Simulation summary

At the r²SCAN level, Sn segregated to the coincidence interface between Mo(110) and TiN(001) (preferred site, area per solute 0.84 nm², surface cell ratio 12:10, relative rotation 26.2°, residual TiN strain -1.9% / -4.1%) (remark: an idealized interface, with no sites tried inside the TiN) shows a shortest Sn-Mo distance from the solute of 2.78 Å, a Bader charge of the Sn solute of -0.14 e and a Voronoi volume of the Sn solute of 18.5 Å³.
At the r2SCAN with a full core hole level, an O atom (neighbours Zn at 1.91 Å (which has 4 O), In at 2.14 Å (5 O), In at 2.21 Å (6 O), Zn at 2.24 Å (5 O)) in non-crystalline In–Ga–Zn oxide with [In]:[Ga]:[Zn] = 2:1:2 (defect-free quenched configuration #2, spectral broadening 1 eV, measured ZnO peak used as the energy calibration standard) (remark: such values missed their lab check; a learned potential made the glass) shows an onset of the O K-edge absorption (where the cross-section reaches 0.25 Mb) of 531.59 eV, a centroid of the O K-edge absorption (over 528 to 548 eV) of 538.36 eV, a peak energy of the O K-edge absorption (1st of 3 peaks) of 534.1 eV, a peak energy of the O K-edge absorption (2nd of 3 peaks) of 536.4 eV and a peak energy of the O K-edge absorption (3rd of 3 peaks) of 539.6 eV.
At the r²SCAN level, the point defect Si_Ge in germanium (defect charge 0, lattice constants taken from experiment) shows a Bader charge of Ge (mean over 4 atoms 2.4 Å from the defect's centre) of -0.09 e and a Bader charge of Ge (mean over 11 atoms 4.0 Å from the defect's centre) of 0.00 e.
According to r2SCAN+rVV10, Si(nPr)Cl3 adsorbed on W(110), with half a layer of O in threefold hollows (2×1) (coverage 0.88 per nm², reacted: split into SiC3H7Cl2 (on O) and Cl (on W), 1 Si-Cl bond opened) (remark: not checked against measurements; other products may be lower) has a reactive adsorption energy from the gas (negative if exothermic) of -1.91 eV.